Simulation summary

Ca2ScNbO6 (Fm-3m) | SevenNet-l3i5 (machine-learned potential) (remark: without LO-TO splitting) | highest phonon wavenumber at q = 0 (without LO–TO splitting): 859 1/cm
Mn4CoNi7Al4 (P-43m) | SevenNet-0 (machine-learned potential) (remark: without LO-TO splitting) | highest phonon wavenumber at q = 0 (without LO–TO splitting): 281 1/cm
LaPdAs (I4<sub>1</sub>md) | PBEsol (remark: without LO-TO splitting) | highest phonon wavenumber at q = 0 (without LO–TO splitting): 241 1/cm
Ba2GeS3 (C2/c) | PBEsol (remark: without LO-TO splitting) | highest phonon wavenumber at q = 0 (without LO–TO splitting): 278 1/cm
KMoBr<sub>6</sub> (R-3m) | MACE-MPA-0 (machine-learned potential) (remark: doubtful: it relaxed to a cell whose proportions differ from the given one's by over 8%; without LO-TO splitting) | highest phonon wavenumber at q = 0 (without LO–TO splitting): 216 1/cm
Ag<sub>3</sub>Cd<sub>2</sub>PO<sub>6</sub> (C2/m) | PBEsol (remark: without LO-TO splitting) | highest phonon wavenumber at q = 0 (without LO–TO splitting): 721 1/cm
MgHg3S4 (R3m) | PET-OMAD-S (machine-learned potential) (remark: without LO-TO splitting) | highest phonon wavenumber at q = 0 (without LO–TO splitting): 347 1/cm
Nb4AlSn (I422) | MACE-MPA-0 (machine-learned potential) (remark: without LO-TO splitting) | highest phonon wavenumber at q = 0 (without LO–TO splitting): 348 1/cm
K4In4Po3Te (Cm) | PET-MAD-S 1.6 (machine-learned potential) (remark: without LO-TO splitting) | highest phonon wavenumber at q = 0 (without LO–TO splitting): 173 1/cm
RhPt<sub>3</sub> (Pm-3m), biaxially strained by +2.4% in the (001) plane, cell otherwise fixed | r2SCAN (remark: without LO-TO splitting) | highest phonon wavenumber at q = 0 (without LO–TO splitting): 180 1/cm
WRu<sub>2</sub>Ni (P4/mmm) | PBEsol (remark: without LO-TO splitting) | highest phonon wavenumber at q = 0 (without LO–TO splitting): 235 1/cm
Mg<sub>3</sub>Pb<sub>3</sub>Se<sub>5</sub>Te (P3m1) | PET-OMat-S (machine-learned potential) (remark: without LO-TO splitting) | highest phonon wavenumber at q = 0 (without LO–TO splitting): 271 1/cm
HgMg<sub>4</sub>SSe<sub>4</sub> (R3m) | PET-MAD-S 1.6 (machine-learned potential) (remark: without LO-TO splitting) | highest phonon wavenumber at q = 0 (without LO–TO splitting): 371 1/cm
CoNi<sub>3</sub> (I4/mmm) | PET-OMat-S (machine-learned potential) (remark: without LO-TO splitting) | highest phonon wavenumber at q = 0 (without LO–TO splitting): 276 1/cm
Pb<sub>3</sub>HgSe<sub>4</sub> (P4/mmm) | PET-OMAD-S (machine-learned potential) (remark: without LO-TO splitting) | highest phonon wavenumber at q = 0 (without LO–TO splitting): 151 1/cm
KSnTe<sub>2</sub> (I4/mcm) | SevenNet-l3i5 (machine-learned potential) (remark: without LO-TO splitting) | highest phonon wavenumber at q = 0 (without LO–TO splitting): 123 1/cm
Mn<sub>2</sub>CuSnS<sub>4</sub> (I-42m) | MACE-MPA-0 (machine-learned potential) (remark: without LO-TO splitting) | highest phonon wavenumber at q = 0 (without LO–TO splitting): 264 1/cm
In<sub>2</sub>AgSb (P4/mmm) | HSE06 (remark: without LO-TO splitting) | highest phonon wavenumber at q = 0 (without LO–TO splitting): 105 1/cm
Ru<sub>2</sub>Co<sub>3</sub>Ga (Cmmm) | PET-OMat-S (machine-learned potential) (remark: without LO-TO splitting) | highest phonon wavenumber at q = 0 (without LO–TO splitting): 301 1/cm
K<sub>2</sub>Ca<sub>2</sub>SbBi (P4mm) | PBEsol (remark: without LO-TO splitting) | highest phonon wavenumber at q = 0 (without LO–TO splitting): 198 1/cm
KBe<sub>4</sub>As<sub>3</sub> (P4/mmm) | PBEsol (remark: without LO-TO splitting) | highest phonon wavenumber at q = 0 (without LO–TO splitting): 557 1/cm
HfPtO<sub>4</sub> (C2/m) | rev-vdW-DF2 (remark: without LO-TO splitting) | highest phonon wavenumber at q = 0 (without LO–TO splitting): 592 1/cm
PtCo<sub>3</sub>Ni (R3m) | PBEsol (remark: without LO-TO splitting) | highest phonon wavenumber at q = 0 (without LO–TO splitting): 280 1/cm
Sb2Ga2S5Se (C2) | PBEsol (remark: without LO-TO splitting) | highest phonon wavenumber at q = 0 (without LO–TO splitting): 367 1/cm
In2Al3As3Bi2 (Imm2) | PET-MAD-S 1.6 (machine-learned potential) (remark: without LO-TO splitting) | highest phonon wavenumber at q = 0 (without LO–TO splitting): 348 1/cm
Ga<sub>2</sub>B<sub>3</sub>As<sub>3</sub>Sb<sub>2</sub> (Imm2) | PET-OMat-S (machine-learned potential) (remark: without LO-TO splitting) | highest phonon wavenumber at q = 0 (without LO–TO splitting): 580 1/cm
YScAl<sub>4</sub> (Pmma) | SevenNet-l3i5 (machine-learned potential) (remark: without LO-TO splitting) | highest phonon wavenumber at q = 0 (without LO–TO splitting): 373 1/cm
YNi<sub>2</sub>Ga (P6<sub>3</sub>/mmc) | PET-OMat-S (machine-learned potential) (remark: without LO-TO splitting) | highest phonon wavenumber at q = 0 (without LO–TO splitting): 239 1/cm
SrLa<sub>4</sub>Mg (P4/mmm) | WC (remark: without LO-TO splitting) | highest phonon wavenumber at q = 0 (without LO–TO splitting): 201 1/cm
FrK<sub>2</sub>Au<sub>3</sub>Sb<sub>2</sub> (R-3m) | PET-MAD-S 1.6 (machine-learned potential) (remark: without LO-TO splitting) | highest phonon wavenumber at q = 0 (without LO–TO splitting): 185 1/cm
Co<sub>2</sub>MnPd (P4/nmm) | r2SCAN (remark: doubtful; without LO-TO splitting) | highest phonon wavenumber at q = 0 (without LO–TO splitting): 290 1/cm
TiCrSb (Pnma) | PET-OMat-S (machine-learned potential) (remark: without LO-TO splitting) | highest phonon wavenumber at q = 0 (without LO–TO splitting): 267 1/cm